Within r2SCAN, ThRb3F7 [Cm, monoclinic] is found to have an effective mass of conduction electrons along a direction inclined 13° to the reciprocal lattice vector a* of 0.72 mₑ and an electron effective mass perpendicular to that direction of 0.64 mₑ.
Tl2Rb3Br5 [C2/m, monoclinic] was studied in r²SCAN+rVV10 shifted to the HSE06 gap, where its 589 nm refractive index for polarization 41° off the c-axis equals 1.87, its refractive index for 589 nm light polarised at an angle of 11° to the a-axis equals 1.88 and its refractive index along the b axis at 589 nm equals 1.89.
Within r²SCAN+U, U2RaFr2O7 [I4/mmm, tetragonal] is found to have an electron density-of-states effective mass of 8.1 mₑ, a conduction band effective density of states Nc at 300 K of 5.8e+20 cm⁻³, a splitting between the lowest CB and the next like-spin CB of 0.00 eV, an effective hole mass for density of states calculations of 37 mₑ, a VB effective density of states at 300 K of 5.7e+21 cm⁻³ and an energy separation to the next valence band of the same spin of 0.00 eV.
Np2TcIr3P4 [P-4m2] was studied in r2SCAN, where its magnetic moment per atom equals 0.00 μ_B/atom.